Computed values

gas-phase reaction SnH3(iPr) → SnH2 + C3H8
functional: ωB97M-V//PBE0-D3(BJ)
remark: not checked against measurements
reaction enthalpy at 298 K: 49.4 kJ/mol
Gibbs energy of reaction at 298 K and 1 bar: 6 kJ/mol
Gibbs energy of reaction at 500 K and 1 bar: -23 kJ/mol
Gibbs energy of reaction at 700 K and 1 bar: -51 kJ/mol

gas-phase reaction Ru(C2H5)Cp(CO)2 + Si(OH)(NH2)3 → Ru(OSi(NH2)3)(C2H5)(CO)2 + CpH, second reactant: a molecular model of a silanol on nitride; surface modeled: silicon nitride
functional: PBE0-D3(BJ)//ωB97X-D3(BJ)
remark: not checked against measurements; the new group bends back onto the metal, which a surface may not allow
reaction enthalpy at 298 K: 94.0 kJ/mol